DFT results

compound & space group & case & theory & remark & result \\
\hline
monoclinic ZrO$_2$ & P2$_1$/c & Fe-for-Zr substitution, charge -1, spin 5/2, about C1 symmetry, nucleus: Zr with 7 O at 2.03 to 2.31 Å, 3.83 Å from the atom with the most spin & PBEsol on HSE06 geometries & not checked against measurements & quadrupole coupling eQVzz/h of ⁹¹Zr -24.6 MHz \\
HfZrO$_4$ & Pc & Cu-for-Hf substitution, polar orthorhombic phase, Hf and Zr in alternate (001) planes, charge +1, spin 2, about C1 symmetry, nucleus: Zr with 7 O at 2.04 to 2.30 Å, 3.62 Å from the atom with the most spin & HSE06 & not checked against measurements; this charge is never the stable one; a lower, rearranged state exists & quadrupole coupling eQVzz/h of ⁹¹Zr 20.2 MHz; field-gradient asymmetry η 0.82 \\